1. AlAgCo2 (space group P-6m2), Zn replacing Ag, 1 out of 9: PBEsol a 2.662 Å, lattice parameter c 8.172 Å, average distance from the dopant site to its 12 nearest neighbors 2.655 Å, volume change per atom -1.088 %
2. Hf3Pd5 (space group P4/mmm), (110) surface, 7.2 Å film: PBEsol WF 4.3 eV
3. Pd9Mg2Ca (space group P4/mmm), neutral Ca-on-Pd antisite (site 2 of 4), 24-atom supercell, referenced to the pure elements: OFR2 (remark: doubtful: it includes the strain energy of another functional's geometry) ΔEf -0.6 eV
4. (11-20) Cu2NiCo surface (space group P3m1), 6.2 Å slab: HSE06 computed electronic band gap 0.0 eV
5. CuCaBaO3 (space group C2/m): r2SCAN computed electronic band gap 0.0 eV
6. Nb3TaBaO6 (space group I4/mmm): SevenNet-l3i5 (machine-learned potential) S-wave velocity of the polycrystalline material 3.220 km s⁻¹, ΘD (elastic) 448.9 K
7. (10-10) Sn6AuPt2 surface (space group P-31m), 11.5 Å slab: LDA (remark: doubtful) WF 4.6 eV
8. MoPt3Cu2 (space group P4/mmm), (101) surface, 8.0 Å film: PBEsol electronic density of states near the Fermi level (within about 0.2 eV) 0.738 states/eV per atom
9. ordered Sn0.6Ge0.4S0.4Se1.6 (space group Cm): r2SCAN+D3(BJ) directionally averaged hole effective mass (harmonic mean) 0.495 m₀
10. InZnZr4 (space group C2/m): PBEsol electronic density of states near the Fermi level (within about 0.2 eV) 0.913 states/eV per atom, GH 42.59 GPa, isotropic Young's modulus in the Voigt–Reuss–Hill (VRH) scheme 112.3 GPa, Poisson's ratio νH in the Hill approximation 0.318, polycrystalline longitudinal sound velocity 4.668 km s⁻¹, S-wave velocity of the polycrystalline material 2.412 km s⁻¹
11. SnGe5 (space group P3m1), neutral Ge-on-Sn antisite (site 1 of 2), 48-atom cell, Sn-rich growth conditions: HSE06 (remark: doubtful: it includes the strain energy of another functional's geometry) ΔEf -0.3 eV
12. (100) In5AgAu3 surface (space group I-4m2), 9.2 Å slab: PBEsol WF 4.3 eV
13. Ca2SiS4 (space group Fddd), Na substituting for Ca, 1 in 8: MACE-MPA-0 (machine-learned potential) substitutional energy 2.1 eV
14. ordered Ba0.5Sr0.5MgSi (space group P4mm), neutral Si monovacancy (site 2 of 2), calculated in a cell of 24 atoms: rSCAN electronic density of states near the Fermi level (within about 0.4 eV) 0.352 states/eV per atom
15. Mg3BePo4 (space group P-43m): r2SCAN volume 34 Å³ per atom
16. (0001) NiCo2Nb surface (space group R-3m), 18.5 Å slab: vdW-DF2 (remark: doubtful: it includes the strain energy of another functional's geometry) surface energy σ 2.1 J m⁻²